Calculated properties

CoIr in P4mm by PET-OMat-S (machine-learned potential) → E_rel (reference: P4/nmm ordering, 17% unlike pairs) -1.902 meV atom⁻¹